First-principles data

[r2SCAN on HSE06 geometries] corundum (Al₂O₃), pair made of substitutional hafnium on the aluminum site and substitutional germanium on the aluminum site, charge +1, spin 1/2, about C3 symmetry, nucleus: O with 1 Ge at 1.83 Å and 3 Al at 1.88 to 2.05 Å, 1.83 Å from the atom with the most spin, mean of 3 alike (remark: this charge is never the stable one; in a test radical the isotropic part was over 25% off the all-electron value): ¹⁷O Fermi contact term = -66.9 MHz, anisotropic ¹⁷O hyperfine coupling constant b (A∥ = a + 2b) = -11.0 MHz
[PBEsol on HSE06 geometries] monoclinic HfO₂ [P2₁/c, No. 14], pair made of substitutional zirconium on the hafnium site and substitutional titanium on the hafnium site, charge -2, spin 1, about C1 symmetry, nucleus: O with 3 Hf at 2.09 to 2.18 Å and 1 Ti at 2.29 Å, 2.29 Å from the atom with the most spin: ¹⁷O Fermi contact term = 1.98 MHz, anisotropic ¹⁷O hyperfine coupling constant b (A∥ = a + 2b) = 0.60 MHz, quadrupolar coupling constant χ of oxygen-17 = -0.83 MHz, ∫(ρ↑ − ρ↓) dV over the atom's Voronoi cell = 0.030 electrons
[r2SCAN on HSE06 geometries] C-type Y₂O₃, pair made of a native oxygen interstitial and a native oxygen interstitial, charge +1, spin 1/2, about C1 symmetry, nucleus: O with 1 O at 1.46 Å and 3 Y at 2.22 to 2.37 Å, part of the defect, 3.72 Å from the atom with the most spin (remark: in a test radical the isotropic part was over 25% off the all-electron value): ¹⁷O Fermi contact term = 0.01 MHz, anisotropic ¹⁷O hyperfine coupling constant b (A∥ = a + 2b) = -0.58 MHz
[HSE06] monoclinic ZrO₂ [P2₁/c, No. 14], pair made of substitutional titanium on the zirconium site and substitutional scandium on the zirconium site, charge 0, spin 1/2, about C1 symmetry, nucleus: O with 2 Zr at 2.05 to 2.07 Å and 1 Sc at 2.12 Å, 2.69 Å from the atom with the most spin (remark: a lower, rearranged state exists): ¹⁷O Fermi contact term = -8.33 MHz, anisotropic ¹⁷O hyperfine coupling constant b (A∥ = a + 2b) = -9.00 MHz, quadrupolar coupling constant χ of oxygen-17 = 1.01 MHz, η_Q = 0.46, ∫(ρ↑ − ρ↓) dV over the atom's Voronoi cell = 0.051 electrons, N_s↑ − N_s↓ in the atom's PAW sphere = 0.001 electrons
[HSE06] α-quartz SiO₂ [P3₂21, No. 154], pair made of substitutional nitrogen on the oxygen site and substitutional hafnium on the silicon site, charge +2, spin 1/2, about C1 symmetry, nucleus: O with 1 Si at 1.63 Å and 1 Hf at 1.91 Å, 2.74 Å from the atom with the most spin: ¹⁷O Fermi contact term = -5.79 MHz, anisotropic ¹⁷O hyperfine coupling constant b (A∥ = a + 2b) = -3.19 MHz, quadrupolar coupling constant χ of oxygen-17 = -3.09 MHz, η_Q = 0.54, ∫(ρ↑ − ρ↓) dV over the atom's Voronoi cell = 0.020 electrons, N_s↑ − N_s↓ in the atom's PAW sphere = 0.001 electrons
[HSE06] HfZrO4 [Pc], Ga on Hf's site next to La on Hf's site, polar orthorhombic phase, Hf and Zr in alternate (001) planes, charge -1, spin 1/2, about C1 symmetry, nucleus: O with 1 O at 2.09 Å, 1 Hf at 2.13 Å and 2 Zr at 2.15 to 2.24 Å, with the most spin (remark: this charge is never the stable one): ¹⁷O Fermi contact term = -83.3 MHz, anisotropic ¹⁷O hyperfine coupling constant b (A∥ = a + 2b) = -83.5 MHz, quadrupolar coupling constant χ of oxygen-17 = -8.36 MHz, η_Q = 0.24, ∫(ρ↑ − ρ↓) dV over the atom's Voronoi cell = 0.519 electrons, N_s↑ − N_s↓ in the atom's PAW sphere = 0.014 electrons
[PBEsol on HSE06 geometries] tetragonal GeO₂, pair made of an oxygen vacancy defect and an oxygen vacancy defect, charge +1, spin 1/2, about C2h symmetry, nucleus: O with 3 Ge at 1.87 to 1.92 Å, 4.45 Å from the atom with the most spin, mean of 2 alike: ¹⁷O Fermi contact term = -3.96 MHz, anisotropic ¹⁷O hyperfine coupling constant b (A∥ = a + 2b) = -0.48 MHz, quadrupolar coupling constant χ of oxygen-17 = 7.77 MHz, ∫(ρ↑ − ρ↓) dV over the atom's Voronoi cell = 0.003 electrons
[HSE06] hafnon (HfSiO₄), pair made of an interstitial hydrogen atom and antisite silicon on the hafnium sublattice, charge +2, spin 1/2, about C1 symmetry, nucleus: O with 1 Si at 1.67 Å and 1 Hf at 2.15 Å, with the most spin: ¹⁷O Fermi contact term = -48.7 MHz, anisotropic ¹⁷O hyperfine coupling constant b (A∥ = a + 2b) = -116 MHz, quadrupolar coupling constant χ of oxygen-17 = -12.6 MHz, η_Q = 0.66, ∫(ρ↑ − ρ↓) dV over the atom's Voronoi cell = 0.748 electrons, N_s↑ − N_s↓ in the atom's PAW sphere = 0.011 electrons
[PBEsol on HSE06 geometries] ZrSiO4 [I41/amd], Al on Si's site, charge +1, spin 1, about C2 symmetry, nucleus: O with 1 Si at 1.63 Å and 2 Zr at 2.12 to 2.34 Å, 2.79 Å from the atom with the most spin, mean of 2 alike (remark: a lower, rearranged state exists; not a gapped ground state in this method): ¹⁷O Fermi contact term = -1.29 MHz, anisotropic ¹⁷O hyperfine coupling constant b (A∥ = a + 2b) = -2.16 MHz, quadrupolar coupling constant χ of oxygen-17 = 2.28 MHz, ∫(ρ↑ − ρ↓) dV over the atom's Voronoi cell = 0.037 electrons
[PBEsol on HSE06 geometries] rutile SnO₂, substitutional chromium on the tin site, charge +1, spin 1/2, about D2h symmetry, nucleus: O with 3 Sn at 2.04 to 2.09 Å, 3.79 Å from the atom with the most spin, mean of 4 alike (remark: the ground state is unsure): ¹⁷O Fermi contact term = -5.80 MHz, anisotropic ¹⁷O hyperfine coupling constant b (A∥ = a + 2b) = -1.16 MHz, quadrupolar coupling constant χ of oxygen-17 = 6.59 MHz, ∫(ρ↑ − ρ↓) dV over the atom's Voronoi cell = 0.005 electrons
[r2SCAN on HSE06 geometries] β-Ga2O3 [C2/m], N on O's site next to Zn on Ga's site, charge +2, spin 1, on the Ga site with 4 O at a mean 1.84 Å and the O site with 3 Ga at a mean 1.91 Å, about C1 symmetry, nucleus: O with 1 N at 1.27 Å and 1 Ga at 2.05 Å, 1.27 Å from the atom with the most spin (remark: the ground state is unsure; in a test radical the isotropic part was over 25% off the all-electron value): ¹⁷O Fermi contact term = -32.6 MHz, anisotropic ¹⁷O hyperfine coupling constant b (A∥ = a + 2b) = 19.0 MHz
[PBEsol on HSE06 geometries] rutile TiO₂, substitutional cobalt on the titanium site, charge -1, spin 2, about D2h symmetry, nucleus: O with 2 Ti at 1.90 Å and 1 Co at 2.01 Å, 2.01 Å from the atom with the most spin, mean of 4 alike (remark: the ground state is unsure): ¹⁷O Fermi contact term = -12.0 MHz, anisotropic ¹⁷O hyperfine coupling constant b (A∥ = a + 2b) = -2.55 MHz, quadrupolar coupling constant χ of oxygen-17 = -1.76 MHz, ∫(ρ↑ − ρ↓) dV over the atom's Voronoi cell = 0.130 electrons
[PBEsol on HSE06 geometries] tetragonal TiSrO₃, substitutional silver on the titanium site, charge 0, spin 1/2, about C1 symmetry, nucleus: O with 1 Ti at 1.85 Å, 1 Ag at 2.11 Å and 2 Sr at 2.58 to 2.64 Å, 2.11 Å from the atom with the most spin (remark: this charge is never the stable one; some of the distortion may be the host's own): ¹⁷O Fermi contact term = -67.5 MHz, anisotropic ¹⁷O hyperfine coupling constant b (A∥ = a + 2b) = -28.1 MHz, quadrupolar coupling constant χ of oxygen-17 = -3.97 MHz, ∫(ρ↑ − ρ↓) dV over the atom's Voronoi cell = 0.179 electrons